| Formula | Symmetry | Method | Energy of formation [eV/atom] |
|---|---|---|---|
| Na$_{2}$In$_{3}$Br$_{5}$ | C2/m, #12 | PBEsol | -1.1 |